DFT results

r2SCAN+rVV10 gives Al2 Br8 Cu1 (space group C2/m) an electron mass (along b) of 25 m_e.
DFT (r2SCAN) gives calciborite (CaB2O4) an electron mass (along b) of 0.54 m_e, an electron mass (along a) of 0.70 m_e and an electron mass (along c) of 0.70 m_e.
r2SCAN+rVV10 predicts that Dy1 Pr2 Te6 Tl3 (space group C2/m) has an electron mass (along a) of 0.40 m_e, an electron mass (along b) of 0.48 m_e and an electron mass (normal to the ab plane) of 3.4 m_e.
DFT (r2SCAN) gives monoclinic Sr2CdWO6 an electron mass (along b) of 1.4 m_e, an electron mass (at 14° from c) of 2.0 m_e and an electron mass (at 14° from the normal to the bc plane) of 5.3 m_e.
r2SCAN+rVV10 predicts that B1 O3 Sb1 (space group P2_1/c) has an electron mass (along b) of 0.79 m_e, an electron mass (at 22° from [101]) of 0.89 m_e and an electron mass (at 7° from [10−1]) of 1.5 m_e.
r2SCAN+rVV10 predicts that La2 Np1 Se6 Tl3 (space group C2/m) has an electron mass (at 6° from a) of 0.92 m_e, an electron mass (along b) of 1.3 m_e and an electron mass (at 6° from the normal to the ab plane) of 2.9 m_e.
r2SCAN+rVV10 gives S4 Tb1 Tl2 Y1 (space group P2/m) an electron mass (normal to the ab plane) of 0.73 m_e, an electron mass (along b) of 1.2 m_e and an electron mass (along a) of 1.3 m_e.
r2SCAN+U+rVV10 predicts that C2H6KO10P2V2 (space group P-1) has an electron mass (at 5° from c) of 10 m_e.